Calculated properties

- tetragonal Ni3Sn (I4/mmm, no. 139), Bi replacing Sn (Bi_Sn), substituted fraction x = 1/8: OFR2 DOS within ~0.4 eV of EF 0.949 states/eV per atom
- anti-CdI2-type Ti2O: GFN1-xTB (tight binding) DOS within ~0.4 eV of EF 2.713 states/eV per atom
- rhombohedral Ag5Al3 (R3m, no. 160), Ga replacing Al (Ga_Al) (site 1 of 3), substituted fraction x = 1/12: LDA DOS within ~0.4 eV of EF 0.279 states/eV per atom
- cubic GeP2 (Pa-3, no. 205): PBEsol DOS within ~0.4 eV of EF 0.263 states/eV per atom
- Hf2TiNbN4 (I-4m2), neutral Hf vacancy (site 2 of 2), 32-atom cell: HSE06 DOS within ~0.4 eV of EF 0.273 states/eV per atom
- tetragonal Ta3Sn (P4/mmm, no. 123): r²SCAN+SOC DOS within ~0.4 eV of EF 0.655 states/eV per atom
- cubic Sr3AlO (Pm-3m, no. 221), N replacing O (N_O), substituted fraction x = 1/8: r²SCAN DOS within ~0.4 eV of EF 0.682 states/eV per atom
- L10 NbIr, Gd replacing Nb (Gd_Nb), substituted fraction x = 1/16: r²SCAN DOS within ~0.4 eV of EF 0.773 states/eV per atom, DOS spin polarization near EF 0.00 %, net μ_spin per cell 7.22 μ_B, largest on-site spin moment 7.059 μ_B
- ScHfPd6 (P4/mmm), Cd substituting for Pd (next to 4 Hf and 8 Pd), 1 in 24: SG4 (remark: doubtful: the average over energy may be far from the value at the Fermi level itself, and can even change the other way) DOS within ~0.4 eV of EF 0.187 states/eV per atom
- TaSe2 (P-6m2), Mg substituting for Ta (site 3 of 3), 1 in 16: rVV10 DOS within ~0.4 eV of EF 0.653 states/eV per atom
- orthorhombic Ga5As3Te3 (Pmm2, no. 25), Ge replacing Ga (Ge_Ga) (next to 3 As and 1 Te), substituted fraction x = 1/15: r²SCAN DOS within ~0.4 eV of EF 0.122 states/eV per atom
- tetragonal Sr5Ge2Si (I4/mcm, no. 140), neutral vacancy on the Ge sublattice (V_Ge), calculated in a cell of 32 atoms: optB88-vdW DOS within ~0.4 eV of EF 0.423 states/eV per atom
- cubic CaMgAl4 (F-43m, no. 216), neutral Al-on-Mg antisite (Al_Mg), calculated in a cell of 48 atoms: PBEsol (remark: doubtful) DOS within ~0.4 eV of EF 0.557 states/eV per atom
- monoclinic BaZnIn4 (P2_1/m, no. 11), Sr replacing Ba (Sr_Ba), substituted fraction x = 1/4: vdW-DF-cx DOS within ~0.4 eV of EF 0.388 states/eV per atom
- orthorhombic Mg2Rh5B4 (Fmmm, no. 69), N replacing B (N_B), 25% N doping: PBEsol DOS within ~0.4 eV of EF 0.349 states/eV per atom
- tetragonal BaPtAl6 (P4/mmm, no. 123), neutral Pt-on-Al antisite (Pt_Al) (5-fold site), calculated in a cell of 32 atoms: r²SCAN DOS within ~0.4 eV of EF 0.334 states/eV per atom
- tetragonal TaNb4Cu4Si4 (I4/m, no. 87): LDA DOS within ~0.4 eV of EF 0.331 states/eV per atom
- tetragonal Hf5Te4 (I4/m, no. 87), I replacing Te (I_Te), substituted fraction x = 1/12: WC DOS within ~0.4 eV of EF 0.560 states/eV per atom
- tetragonal MnAu2Al (P4/mmm, no. 123), neutral vacancy on the Au sublattice (V_Au), calculated in a cell of 32 atoms: PBEsol (remark: not the ground state) DOS within ~0.4 eV of EF 0.566 states/eV per atom, DOS spin polarization near EF -38.75 %, net μ_spin per cell 29.84 μ_B, largest on-site spin moment 3.740 μ_B
- trigonal HfMo3Se2Te6 (P3m1, no. 156), Br replacing Te (Br_Te) (site 6 of 6), substituted fraction x = 1/24: r²SCAN+rVV10 DOS within ~0.4 eV of EF 0.208 states/eV per atom
- Y3Zn (P4/mmm), Ga substituting for Zn, 1 in 8: r²SCAN+SOC DOS within ~0.4 eV of EF 1.193 states/eV per atom
- cubic RhPdCuIn (F-43m, no. 216), Zn replacing In (Zn_In), 12.5% Zn doping: r²SCAN+SOC DOS within ~0.4 eV of EF 0.405 states/eV per atom
- orthorhombic La5Pd2Al (Fmmm, no. 69), Ge replacing Al (Ge_Al), substituted fraction x = 1/4: rev-vdW-DF2 DOS within ~0.4 eV of EF 1.177 states/eV per atom
- AgBrCl, neutral Br-on-Cl antisite (Br_Cl) in a sheet, calculated in a cell of 36 atoms: r²SCAN+D3(BJ)-ATM DOS within ~0.4 eV of EF 0.769 states/eV per atom
- tetragonal NbCrPt6 (P4/mmm, no. 123), neutral interstitial O atom (O_i), calculated in a cell of 32 atoms: PBEsol DOS within ~0.4 eV of EF 0.755 states/eV per atom, DOS spin polarization near EF 49.83 %, net μ_spin per cell 13.43 μ_B, largest on-site spin moment 3.245 μ_B
- monoclinic La3NTeSe (P2_1/m, no. 11): PBEsol DOS within ~0.4 eV of EF 0.483 states/eV per atom, arithmetic mean of the Voigt and Reuss shear moduli 27.19 GPa, E_VRH 68.73 GPa, Poisson's ratio from the Hill-averaged bulk and shear moduli 0.264, longitudinal sound velocity vl (polycrystalline) 3.764 km/s, transverse acoustic velocity vT in polycrystalline form 2.131 km/s
- In4SSe2Te3 (Cm): rMS-RPBEl DOS within ~0.4 eV of EF 0.148 states/eV per atom
- VSe2 (P63/mmc), neutral V vacancy (site 1 of 2), 36-atom cell: rVV10 DOS within ~0.4 eV of EF 0.588 states/eV per atom, DOS spin polarization near EF -9.06 %, net μ_spin per cell 7.8 μ_B, largest on-site spin moment 0.930 μ_B
- monoclinic Sn8Ge3Si5 (Pm, no. 6), Ga replacing Sn (Ga_Sn) (site 2 of 8), substituted fraction x = 1/16: r²SCAN+SOC DOS within ~0.4 eV of EF 0.112 states/eV per atom
- AlB2-type MgB2 (P6/mmm), S substituting for B, 1 in 48: HISS DOS within ~0.4 eV of EF 0.139 states/eV per atom
- trigonal Zr5Te6 (P-3m1, no. 164), Cl replacing Te (Cl_Te) (site 1 of 3), substituted fraction x = 1/18: HSE06 DOS within ~0.4 eV of EF 0.411 states/eV per atom
- trigonal Cu2Al3 (P-3m1, no. 164), Hg replacing Al (Hg_Al) (11-fold site), substituted fraction x = 1/18: TASK DOS within ~0.4 eV of EF 0.211 states/eV per atom